Calculated properties

At the transition-state theory with Eckart tunneling on ωB97M-V//ωB97X-D3(BJ) level, the homogeneous gas-phase ligand metathesis Nb(CH3)3Cl2 + SiH3N(CH3)2 → Nb(N(CH3)2)(CH3)3Cl + SiH3Cl (remark: not checked against measurements) shows a log₁₀ of the second-order rate constant (cm³ molecule⁻¹ s⁻¹) in the infinite-pressure limit at 100 °C of -25.4, a log₁₀ of the second-order rate constant (cm³ molecule⁻¹ s⁻¹) in the infinite-pressure limit at 200 °C of -23.5, a log₁₀ of the second-order rate constant (cm³ molecule⁻¹ s⁻¹) in the infinite-pressure limit at 300 °C of -22.2 and a log₁₀ of the second-order rate constant (cm³ molecule⁻¹ s⁻¹) in the infinite-pressure limit at 400 °C of -21.2.
According to harmonic transition-state theory on rev-vdW-DF2, the reaction AlH(CH3)2* → AlH(CH3)* + CH3* on Al/Ni-terminated NiAl(110) precovered with 7.5 CH3 per nm² (0.94 nm² cell) (remark: this method missed its lab check on clean surfaces' barriers; the layer rearranges into a lower form than its reference; the barrier may be far too high, as the path may not begin at the reactant's lowest pose; counts from the reactant's rearranged layer; the top may be too high, as its layer is in a higher form than the reactant's) has a log10 of the reverse rate constant in s⁻¹ at 300 °C, per site at unit coverages of 3.2.
At the PBEsol on rescaled r²SCAN geometries level, an unsupported (111) film with a thickness of 1.19 nm, made of Ag (space group Fm-3m) (5 atomic layers thick, top surface covered by an ordered oxygen overlayer at 6.9 atoms nm⁻², T = 300 K, current ∥ [10-1]) (remark: not checked against measurements) shows a width-normalized ballistic conductance at ΔEF = -0.2 eV of 8.22 G₀/nm, a width-normalized ballistic conductance at ΔEF = -0.1 eV of 8.27 G₀/nm, a width-normalized ballistic conductance at ΔEF = +0.1 eV of 9.87 G₀/nm and a width-normalized ballistic conductance at ΔEF = +0.2 eV of 8.98 G₀/nm.
According to r²SCAN on HSE06 geometries, substitutional Pt on the Ge site in rutile GeO2 (space group P4_2/mnm) (charge +1, spin 1/2, about D2h symmetry, nucleus: O with 3 Ge at 1.88 to 1.90 Å, 3.92 Å from the atom with the most spin, mean of 8 alike) (remark: in a test radical the isotropic part was over 25% off the all-electron value) has a Fermi contact hyperfine coupling a_iso of ¹⁷O of -0.68 MHz and an electron–nuclear dipolar coupling constant T for ¹⁷O (A∥ = A_iso + 2T) of -1.25 MHz.
At the r²SCAN level, Mo substituting for Si at the (113) twin boundary in C54 TiSi2 (coverage of 1.4 solute atoms per nm², with c the longest axis and a the shortest) (remark: not checked against measurements) shows a segregation energy relative to the equivalent site in bulk TiSi2 (negative if bound), most stable site of -1.92 eV.
According to r²SCAN, an O atom (neighbours Ga at 1.82 Å (which has 4 O), Ga at 1.90 Å (4 O), Zn at 2.03 Å (4 O)) in Ga-Zn-O in the amorphous phase (Ga:Zn at. ratio 5:1) (defect-free, melt-quenched sample 4) (remark: not checked against measurements; a learned potential made the glass) has an initial-state ΔBE(O 1s) vs. the O mean in the defect-free film of 0.04 eV.
According to r²SCAN ΔSCF, an O atom (bonded to 2 Si at 1.68 to 1.71 Å and 1 Ti at 2.54 Å; 2.3 Å from the defect's centre; 2.3 Å into the amorphous SiO2 from the electrode's outer plane) at an O vacancy (2.0 Å into the amorphous SiO2 from the electrode's outer plane) in a stack of amorphous SiO2 between TiN(001) electrodes with 1.7 more O per nm² (remark: atoms' shifts narrowly missed their lab check; one small model of the interface) has an O 1s binding energy shift with respect to the same atom without the defect of -0.28 eV.
At the HSE level, a near-interface Ga vacancy, SiO2 on the polar faces of GaN (0.6 Å into GaN from interface 1, Ga-face GaN (0001) / SiO2, mixed 3 N, 1 O coordination) (remark: one site in one model; a metastable level; a nearby site is lower; a lower state of another sort isn't counted; includes a wider rearrangement of the stack; the carrier is trapped on other atoms nearby; this method missed its lab check) shows a trap energy ET − EV for the 0/-1 transition, with respect to the GaN valence band of 2.95 eV, a depth of the (0/-1) level below the GaN conduction band minimum of 0.27 eV, a thermodynamic transition level ε(0/-1) relative to the valence band maximum of amorphous SiO2 of 3.98 eV and an EC − Et (0/-1, a-SiO2) of 3.49 eV.
According to PBEsol on HSE06 geometries, B on Si's site next to Sc on Si's site in 4H-SiC (space group P63mc) (4H polytype, charge -1, spin 1/2, on the hexagonal site of Si and the quasi-cubic site of Si, about Cs symmetry, nucleus: Si with 4 C at 1.87 to 1.89 Å, 4.53 Å from the atom with the most spin, mean of 2 alike) (remark: the isotropic part lacks core polarization) has an A_iso(²⁹Si) of -8.08 MHz and an axial spin-dipolar term b of the ²⁹Si A-tensor (A∥ = a_iso + 2b) of -2.04 MHz.
At the optB88-vdW//rev-vdW-DF2 level, the elementary step CHCHCHCHCHCCHCH* → CHCHCHCHCCHCH* + CH* over Al/Cu-terminated η2-CuAl(001) with lattice axes ordered b < c < a (remark: the same calculation in rev-vdW-DF2 missed its lab check) shows a reaction barrier measured from the adsorbed reactant of 1.66 eV.
According to r²SCAN, an O atom (bonded to 1 In and 2 Ga; 2.37 Å from the defect) at interstitial H (charge -1; as H on metal; nearest metals Ga at 1.5 Å, Ga at 2.5 Å, Ga at 2.7 Å, In at 2.9 Å and In at 3.2 Å) in a-InGaZnO (In:Ga:Zn = 2:3:1) (remark: not checked against measurements; a learned potential made the glass; usually not the lowest form at this charge; without the cell's charged background, about 0.2 eV higher per unit of positive charge; with the core hole its sign may differ) has an initial-state ΔBE(O 1s) vs. the O mean in the defect-free film of 0.02 eV and an O 1s binding energy shift in the initial-state approximation, relative to the same atom without the defect of -0.05 eV.
At the RPBE on r²SCAN geometries level, Ni in an interstitial position in RhSi (space group Pnma) (remark: not checked against measurements) shows a solution energy of Ni relative to bulk Ni of 1.23 eV.
At the rev-vdW-DF2 level, subsurface fluorine occupying an interstitial position in Mo(111) (1.9 F/nm², most stable site at a depth of 2.15–4.3 Å) shows a maximum atomic displacement d_max in the host of 0.39 angstrom and an E_strain(host) of 2.10 eV.
According to optB88-vdW//rev-vdW-DF2, the reaction RuCl4* → RuCl3* + Cl* on Ru/Si-terminated CsCl-type RuSi(110) with 4.1 N(CH3)2 per nm² preadsorbed (lateral cell area: 0.97 nm²) (remark: the same calculation in rev-vdW-DF2 missed its lab check on clean surfaces' barriers; the surface itself rearranges; the layer rearranges into a higher form than its reference, and a lower one may exist; an adsorbed state may be short-lived; the saddle has no imaginary mode on a rigid slab) has a reaction barrier measured from the adsorbed reactant of 0.55 eV.
According to LDA, a bilayer of PtSSe (Se-Pt-S from the bottom) on PtS2 midway between AbC AbC and AbC BcA stacking (sites lettered from the bottom, anions in capitals, strained to a common lattice) (remark: not checked against measurements) has a relative energy with respect to AbC AbC stacking of 72.75 meV per unit cell, a spacing of the atomic planes bounding the van der Waals gap of 2.926 angstrom and an electrostatic potential of the top vacuum region relative to the bottom one of -491.2 mV.
At the r²SCAN on r²SCAN+rVV10 geometries level, an unsupported (0001) nanosheet of 7 cation layers taken from the wurtzite polymorph of AlN (P6_3mc) (2×2 supercell, 3 × (OH⁻ on the +P face, H⁺ on the −P face), 1 Lu_Al per 33 Å² cell in the middle layers) (remark: not checked against measurements; sensitive to the arrangement of H; its sign can depend on which middle layer the dopants took) shows a doping-induced change in the vacuum level difference (positive polar surface minus negative polar surface) of -0.15 eV.
At the r²SCAN on HSE06 geometries level, substitutional C on the O site complexed with substitutional La on the Hf site in HfZrO4 (space group Pc) (polar orthorhombic phase, Hf and Zr in alternate (001) planes, charge 0, spin 1/2, on the O site with 2 Hf and 2 Zr at a mean 2.19 Å, about C1 symmetry, nucleus: O with 2 Hf at 2.02 to 2.23 Å and 1 Zr at 2.14 Å, 2.83 Å from the atom with the most spin) (remark: this charge is never the stable one; in a test radical the isotropic part was over 25% off the all-electron value) shows a Fermi contact hyperfine coupling a_iso of ¹⁷O of -8.83 MHz and an electron–nuclear dipolar coupling constant T for ¹⁷O (A∥ = A_iso + 2T) of -3.83 MHz.
According to RPBE on rescaled PBEsol geometries, the type A step edge (close-packed, square-microfaceted) on the titanium-terminated (111) face of TiN (space group Fm-3m) (no reconstruction, monolayer-high) (remark: the same calculation in r2SCAN+rVV10 missed its lab check; a single point with large forces left, so relaxing it would change the energy; the unreconstructed terrace may be unstable against steps) has an E_step per unit length (extrapolated to L → ∞ from terrace widths L = 4.3–12.0 Å) of -230.5 meV/Å.
According to HSE, a V_O–2F complex near the o-HfO2(100)/a-SiO2 interface (d = 0.7 Å from interface 1, in the o-HfO2 region) (remark: one site in one model; includes a wider rearrangement of the stack; involves a charge at which the stack's own anions bond to each other; this method missed its lab check) has a (+2/+1) charge transition level above the VBM of orthorhombic HfO2 of 1.71 eV.
According to HSE, substitutional Ba on the Ga site in zinc blende GaP (space group F-43m) (remark: not checked against measurements) has a zero-phonon line energy E_ZPL for capture of an electron by the defect with charge 0 of 1.22 eV, an E_rel (e⁻ capture at q = 0) of 0.30 eV, an average phonon energy for electron capture in charge state 0 of 33 meV, a HR factor S, lower limit (e⁻ capture, charge state 0) of 8.9, a configuration-coordinate crossing-point barrier for electron capture by the 0 charge state of 0.72 eV and a luminescence band maximum for radiative capture of an electron by the defect with charge 0 of 0.92 eV.
According to r²SCAN+rVV10 on rev-vdW-DF2 geometries, an ordered monolayer of the carboxylic acid C12H24O3 (R-COOH → RCOO* + ½ H2, R = 11-hydroxyundecyl) on bare Ir(111) (3.93 molecules per nm², 1 per cell) (remark: this kind of calculation missed its lab check; such changes were mostly too negative) has a ΔΦ of -3.13 eV.
According to LAK on r²SCAN geometries, an O atom (bonded to 2 In and 2 Zn; 3.28 Å from the defect) at an O vacancy (charge +2; the missing O was bonded to 1 In, 1 Ga and 1 Zn; nearest metals Ga at 1.8 Å, Zn at 2.1 Å, In at 2.4 Å, Zn at 3.3 Å and In at 3.4 Å) in a-InGaZnO (In:Ga:Zn = 5:1:3) (remark: such values missed their lab check; a learned potential made the glass) has a ¹⁷O quadrupole coupling C_Q (eQV_zz/h) of 3.03 MHz.
At the r²SCAN level, H interstitial near SiO2 on both polar faces of Al0.25Ga0.75N (interface 1, a-SiO2 on the metal face of Al0.25Ga0.75N(0001), 1.5 Å into the SiO2, charge +1: bonded to 1 N, charge -1: bonded to 1 Al) (remark: one site in one model; a metastable level in HSE06; the H stays a proton, with its electrons on the stack's own atoms; its depth differs with its charge; the same calculation in HSE06 missed its lab check) shows a trap energy ET − EV for the +1/0 transition, with respect to the Al0.25Ga0.75N valence band of 2.80 eV.
According to r²SCAN molecular dynamics, a recoiling O atom in SiO2 (α-quartz structure, bonded to 2 Si, 180-atom cell at 0 K) (remark: this method missed its lab check in oxides) has a ⟨Ed⟩ for any residual damage over 6 randomly chosen directions of 20.2 eV, a minimum Ed over 12 tried directions, any surviving damage of 12.5 eV, an average threshold displacement energy for a Frenkel pair (not necessarily of the PKA), 6 randomly chosen directions of 21.3 eV and a minimum Ed for Frenkel-pair formation over 12 recoil directions, any atom displaced of 12.5 eV.
According to HSE, substitutional Zn on the Al site complexed with H in an interstitial position in sapphire (Al2O3) (charge -1, spin 1/2, about C3 symmetry, nucleus: Al with 6 O at 1.85 to 1.98 Å, 3.68 Å from the atom with the most spin, mean of 3 alike) (remark: this charge is never the stable one; the isotropic part lacks core polarization) has a principal ²⁷Al hyperfine coupling of smallest magnitude of 4.65 MHz, a principal ²⁷Al hyperfine coupling of second-largest magnitude of 4.84 MHz and a largest-magnitude principal value of the ²⁷Al hyperfine tensor of 6.73 MHz.
At the optB88-vdW//rev-vdW-DF2 level, CH3CH2OH* decomposition to CH3CH2O* and H* on the (0001) face of ruthenium carrying 2.5 acetylacetonate groups per square nanometer (1.59 nm² cell, acac: acetylacetonate) (remark: not checked against measurements; an adsorbed state may be short-lived) shows a ΔE_rxn (species adsorbed separately) of -0.38 eV.
At the HSE06 ΔSCF on r²SCAN+rVV10 geometries level, a Cl atom (bonded to Al, and to Si of the surface) of intact adsorbed AlMe2Cl on clean p(2×2)-reconstructed Si0.5Ge0.5(100) surface with asymmetric dimers (adsorbate coverage of 0.82 per nm²) (remark: not checked against measurements; one random arrangement of the alloy; at best metastable, as a reacted form is lower) shows a gas-phase-referenced Cl 2p3/2 CLS (Me2AlCl, Cl bonded to Al) of -0.93 eV.
At the PBEsol on rescaled r²SCAN geometries level, the Co-O pair (Co on Cu's site and interstitial O) in Cu (space group Fm-3m) (108-site supercell, 4.04 Å apart, sharing 1 host neighbour, O beside 6 Cu) (remark: not checked against measurements) shows a binding energy of the complex (positive if association is favoured) of 0.013 eV.
According to r²SCAN with a full core hole, an O atom (neighbours Ga at 1.82 Å (which has 4 O), Zn at 2.04 Å (4 O), In at 2.15 Å (5 O); 4.0 Å from the defect) at an O vacancy (charge 0; the missing O was bonded to 2 In and 1 Zn; nearest metals Zn at 1.6 Å, In at 1.9 Å, In at 1.9 Å, Ga at 3.3 Å and Zn at 3.6 Å) in InGaZnO4 (amorphous, quench rate = 3 K/ps) (1 eV broadening, energies calibrated against the measured ZnO peak) (remark: not checked against measurements; a learned potential made the glass) has an O K-edge XANES peak cross-section (only peak) of 0.95 Mb.
According to binary-encounter-Bethe (BEB) theory on G0W0 levels//ωB97X-D3(BJ), gaseous TiCl3(OPh) (name: trichloro(phenoxo)titanium) (remark: not checked against measurements) has a total electron-impact ionization cross section at 70 eV of 28.3 Å², a total electron-impact ionization cross section at 100 eV of 27.5 Å², a total electron-impact ionization cross section at 200 eV of 21.8 Å², a total electron-impact ionization cross section at 500 eV of 12.8 Å² and a total electron-impact ionization cross section at 1000 eV of 7.75 Å².
According to HSE06 on r²SCAN+rVV10 geometries, 2H-WSe2 (space group P63/mmc) doped with 2.0×10²¹ cm⁻³ rhenium occupying 12.5% of the tungsten sites (layered bulk, q = 0 dopants in a periodic supercell, cell fixed at the host r2SCAN+rVV10 lattice, dopant site mm2, spin-orbit coupling not included) (remark: not checked against measurements; another form is close in energy, and other methods may prefer it; its carriers are neither clearly free nor bound) has a mean energy of the minority-spin Re d level in the conduction band above the valence band edge of 2.52 eV, a lowest energy of the minority-spin Re d-like level lying in the conduction band, measured from the valence-band maximum of 2.09 eV, a top of the minority-spin Re d-derived conduction-band states, measured from the valence band maximum of 2.99 eV, a minority-spin Re d-level occupancy in the CB of 0.0 % and a Re projection of the minority-spin Re d-like band in the CB of 35 %.
According to HSE, substitutional N on the O site complexed with substitutional N on the O site in MgO (space group Fm-3m) (charge -1, spin 1/2, about D2h symmetry, nucleus: O with 6 Mg at 2.05 to 2.16 Å, 3.02 Å from the atom with the most spin, mean of 4 alike) has a ¹⁷O A-tensor eigenvalue of smallest magnitude of 2.98 MHz, a ¹⁷O A-tensor eigenvalue of intermediate magnitude of 3.86 MHz, an oxygen-17 hyperfine interaction tensor eigenvalue farthest from zero of 3.96 MHz and an A_iso^core(¹⁷O) of -0.05 MHz.